- AgIn₄SbSe₈ [R3m], neutral Se vacancy (V_Se) (next to 3 In and 1 Sb), 28-atom cell: r²SCAN+SOC N(E) within ~0.4 eV of EF 0.050 states/eV per atom
- RhPt₃ [P4/mmm], Pd atom occupying a Pt lattice site (Pd_Pt) (site 1 of 2), under +2.4% of biaxial strain in the (001) plane, 1 in 24: r2SCAN substitutional energy 0.03 eV
- SiSn [C2], neutral Si vacancy (site 1 of 3), 30-atom cell: HSE06 calculated widest band gap in the vicinity of the Fermi level 0.290 eV, calculated energy of the lowest unoccupied state relative to the highest occupied state 0.000 eV
- AgSbS₂ [P1̄], neutral Sb vacancy (V_Sb), 32-atom cell, from the pure elements: MACE-MPA-0 (machine-learned potential) formation energy 1.87 eV